Compound & Case & Functional & Remark & Change in enthalpy on reaction, ΔH, at 298 K [eV] \\
\hline
reaction Ru(C6H6)(tmm)(g) + 4 CH3CH2OH(g) → Ru(s) + 4 CH3CHO(g) + 5 C2H4(g) & tmm: trimethylenemethane & ωB97M(2) with measured sublimation enthalpies & the same calculation in ωB97M-V missed its lab check & 3.14 \\
the reaction Ir(acac)3(g) + 45/4 O2(g) → Ir(s) + 9 CO2(g) + 6 CO(g) + 6 H2(g) + 9/2 H2O(g) & acac: acetylacetonate & ωB97M(2) with measured sublimation enthalpies & the same calculation in ωB97M-V missed its lab check & -42.21 \\
net ALD reaction MoCl5 (g) + 5/4 Si2H6 (g) → Mo (s) + 5/2 SiCl2 (g) + 15/4 H2 (g) & - & ωB97M-V with measured sublimation enthalpies & this method missed its lab check & -1.73 \\
reaction Ti(C6H6)2(g) + 9/2 [AlH(CH3)2]2(g) → Al3Ti(s) + 6 Al(CH3)3(g) + 2 C6H6(g) + 9/2 H2(g) & - & CCSD(T) with measured sublimation enthalpies and rev-vdW-DF2's formation energy of the solid & - & 1.43 \\